{"compound": "tetragonal MgF2", "system": "W(i) center, in the growth that favours it most, with chemical potentials relative to the elements of 0 eV for W", "method": "r2SCAN with HSE06 band edges", "remark": "a lower state may be missing; not checked against measurements", "formation energy with Fermi level at valence band top (charge +1) [eV]": 4.62, "formation energy with Fermi level at valence band top (charge 0) [eV]": 12.04, "formation energy with Fermi level at valence band top (charge -1) [eV]": 20.40, "formation energy with Fermi level at valence band top (charge -2) [eV]": 29.63}
{"compound": "one adsorbed P atom on an Rh(110) substrate", "method": "transition-state theory on RPBE with PBEsol's prefactor", "remark": "the same calculation in r2SCAN+rVV10 missed its lab check on barriers", "rate per path of hopping in the easiest direction (25 °C) [s⁻¹]": 1.2e+08, "rate per path of hopping in the easiest direction (100 °C) [s⁻¹]": 9.1e+08, "rate per path of hopping in the easiest direction (250 °C) [s⁻¹]": 8.9e+09, "rate per path of hopping in the easiest direction (400 °C) [s⁻¹]": 3.2e+10}
{"compound": "Co substituting for Al at the Σ11 (113)[1-10] symmetric tilt grain boundary of L1₂ Al3Sc", "system": "1.81 solute atoms per nm²", "method": "PBEsol + Landauer transport", "remark": "the same calculation in r2SCAN missed its lab check on pure metals' clean boundaries; the solute hardly binds there; the solute's site lies off the boundary plane; what a magnetic solute adds depends strongly on the functional; the functionals differ on the solute's moment; may not be converged", "specific resistance added to the clean boundary's [fΩ m²]": 0.15, "specific resistance [fΩ m²]": 1.86, "mean electron reflection probability [%]": 51.8, "Landauer conductance per area [×10¹⁵ S/m²]": 0.2775}
{"compound": "cubic Y2O3", "space_group": "Ia-3", "system": "N on O's site, net spin 1 μB at charge 0 and 0 μB at charge -1", "method": "DD-r2SCAN", "transition level above valence band (0/-1) [eV]": 3.29, "transition level below conduction band (0/-1) [eV]": 3.52}
{"compound": "hydroxylated monoclinic-phase HfO2 (-111), OH site density 2.3 per nm² terminal plus 2.3 per nm² bridging", "system": "reaction O-H* + Cu(acac)2 → O-Cu(acac)* + Hacac (first ligand exchange), 1.31 nm² cell", "method": "HSE06-D3(BJ)//r2SCAN+rVV10", "remark": "not checked against measurements", "adsorption energy before reaction (negative if bound) [eV]": -2.60, "reaction energy (from the separated reactants to the separated products) [eV]": -0.57, "reaction energy (from the separated reactants to the separated products, at the best site found) [eV]": -0.87, "reaction energy (from the separated reactants to the adsorbed products, before desorption) [eV]": -1.50, "desorption energy of the gaseous product [eV]": 0.93}
{"compound": "amorphous Ga-Zn-O with Ga:Zn = 1:5", "system": "Ga atom (bonded to 4 O; 3.45 Å from the defect) at interstitial H (charge -1; as a hydroxyl; nearest metals Zn at 2.3 Å, Zn at 2.5 Å, Zn at 2.8 Å, Zn at 3.0 Å and Zn at 3.4 Å)", "method": "HSE06 on r2SCAN geometries", "remark": "such values missed their lab check; a learned potential made the glass; metals trap two of the electrons, and in HSE06 such forms are almost never as stable as charge +1; includes a lasting rearrangement of the glass; the sign means little, as η is near 1", "quadrupole coupling C_Q of ⁷¹Ga [MHz]": -11.5}
{"compound": "Al2O3/GaN(0001) interface", "system": "Al atom (bonded to 4 O at 1.66 to 1.92 Å; 2.3 Å from the defect's centre; 4.2 Å into the amorphous Al2O3 from the interface at the N face (000-1) of GaN) at interstitial H (charge +1; 2.1 Å into the amorphous Al2O3 from the interface at the N face (000-1) of GaN) in a stack", "method": "r2SCAN ΔSCF on HSE06 geometries", "remark": "atoms' shifts narrowly missed their lab check; one small model of the interface; the glass has partly ordered; includes a wider rearrangement of the stack; the frozen core made Al's shifts 12% off in test molecules", "core-level Al 2p binding-energy shift (relative to the same atom without the defect) [eV]": 0.48}
{"compound": "m-ZrO2", "system": "Ti(Zr)-Hf(Zr) complex, charge 0", "method": "r²SCAN", "Bader charge of O (one atom 3.0 Å from the defect's centre) [e]": -1.32, "Bader charge of O (one atom 3.2 Å from the defect's centre) [e]": -1.33, "Bader charge of O (one atom 3.5 Å from the defect's centre) [e]": -1.30, "Bader charge of O (one atom 3.6 Å from the defect's centre) [e]": -1.23, "Bader charge of O (one atom 3.7 Å from the defect's centre) [e]": -1.30, "Bader charge of Zr (one atom 4.2 Å from the defect's centre) [e]": 2.66}
{"compound": "α-cristobalite SiO2(101) surface with 2.4 OSi(CH3)3 and 2.4 OH groups per nm²", "system": "N atom (in a molecule with no bond to the surface; bonded to 2 C and Hf; one of 4 alike) of intact adsorbed Hf(NEt2)4, coverage 0.61 per nm²", "method": "PBEsol ΔSCF on r2SCAN+rVV10 geometries", "remark": "its lab check passed, but had no case like this; one of several forms of this termination", "core-level N 1s binding energy (from the vacuum level of the adsorbate-free surface, calibrated to one measured line) [eV]": 401.95}
{"compound": "the gas-phase protolysis TaCl5 + HBr → TaBrCl4 + HCl", "method": "transition-state theory with Eckart tunneling on CCSD(T)//ωB97X-D3(BJ)", "remark": "the same calculation in ωB97M-V missed its lab check on rates; its basis overbinds saddles with such heavy atoms, so the barrier is probably too low", "log10 of the rate constant in cm³ molecule⁻¹ s⁻¹ (100 °C, high-pressure limit)": -15.7, "log10 of the rate constant in cm³ molecule⁻¹ s⁻¹ (200 °C, high-pressure limit)": -15.1, "log10 of the rate constant in cm³ molecule⁻¹ s⁻¹ (300 °C, high-pressure limit)": -14.7, "log10 of the rate constant in cm³ molecule⁻¹ s⁻¹ (400 °C, high-pressure limit)": -14.4}
{"compound": "zinc-blende GaP", "space_group": "F-43m", "system": "Te on P's site next to a vacancy of P, charge +1, spin 1/2, about C1 symmetry, nucleus: P with 4 Ga at 2.33 to 2.37 Å, 2.37 Å from the atom with the most spin", "method": "DD-PBE0 on HSE06 geometries", "remark": "this charge is never the stable one", "net spin on the atom (in its Voronoi cell) [electrons]": 0.062}
{"compound": "clean (101) facet of anatase-phase TiO2", "system": "ordered monolayer of the thiol C7H8S (R-SH → RS* + H*, R = benzyl, H* on a surface anion)", "method": "BEEF-vdW on rev-vdW-DF2 geometries", "remark": "not checked against measurements; a small difference, which magnifies errors; at one density or more, protons moved, so the layer isn't quite the equation's product", "reaction energy per added molecule (on going from 2.58 to 3.45 per nm², negative if favourable) [eV]": -0.5, "reaction energy per added molecule (on going from 3.45 to 5.17 per nm², negative if favourable) [eV]": 0.4}
{"compound": "Si(OH)(NH2)2(OSiH3) + H2O2 → Si(OH)(NH2)2(OOH) + SiH3(OH) (in water)", "system": "undissociated molecules at 1 mol/L in pure water, no explicit solvent", "method": "ωB97M-V/SMD//B3LYP-D4", "remark": "checked against only a few measurements", "Gibbs energy of reaction at 25 °C [kJ/mol]": 24.3, "electronic energy of reaction [kJ/mol]": 28.2}
{"compound": "V_S–NH complex near the a-Al2O3/monolayer MoS2 interface", "system": "1.5 Å into the monolayer MoS2 from interface 1", "method": "HSE06+D3(BJ)", "remark": "one site in one model; not checked against measurements", "passivation reaction energy (negative if exothermic) exchanging atoms with N2 molecules and H2 molecules (Fermi level at mid-gap of monolayer MoS2) [eV]": -3.09, "passivation reaction energy (negative if exothermic) from NH3, releasing H2 (Fermi level at mid-gap of monolayer MoS2) [eV]": -1.97}
{"compound": "non-crystalline InGaZnO4 formed by cooling at 3 kelvin per picosecond", "system": "O atom (bonded to 1 In, 1 Ga and 2 Zn; to 1 In and 3 Zn without the defect; 2.91 Å from the defect) at an O vacancy with one H 2.1 Å away (charge -1; as H on metal; the missing O was bonded to 2 In, 1 Ga and 1 Zn; the metals nearest to the vacant site are In at 1.3 Å, In at 2.1 Å, Ga at 2.3 Å, Zn at 2.7 Å and Ga at 3.4 Å)", "method": "r²SCAN", "remark": "such values missed their lab check; a learned potential made the glass; metals trap two of the electrons, and in HSE06 such forms are almost never as stable as charge +1", "quadrupole coupling C_Q of ¹⁷O [MHz]": 2.50, "field-gradient asymmetry η": 0.77}
{"compound": "wurtzite AlN", "space_group": "P6_3mc", "system": "Li(Al) center, charge 0, spin 1, about Cs symmetry, nucleus: Al with 4 N at 1.87 to 1.89 Å, 1.89 Å from the atom with the most spin, mean of 2 alike", "method": "PBEsol on HSE06 geometries", "remark": "the sign means little, as η is near 1", "quadrupole coupling eQVzz/h of ²⁷Al [MHz]": -3.31}